Calculated properties

r²SCAN+D4 gives spinel-type K2Zn(CN)4 a ΔHf of -0.2 eV/atom. Experimentally, it has a formation enthalpy of -100 kJ/mol (298 K).
B3LYP gives Ce3Ga3Ge2O10S3 (P-62c, #190) a calculated smallest valence-to-conduction band separation at the same k-point of 3.29 eV.
r²SCAN+rVV10 predicts that α-Na2B4O7 (P-1) has an a-axis lattice constant of 6.471 Å, a unit-cell edge length b of 8.527 Å, a c-axis length of 10.383 Å, an angle between the b and c axes of 93.39 degrees, an interaxial angle β of 94.94 degrees and a γ of 90.46 degrees.
TASK predicts that Gd(NO3)(OH)2 (P2_1, #4) (on the r2SCAN+rVV10 structure) has a calculated energy gap of 4.6 eV.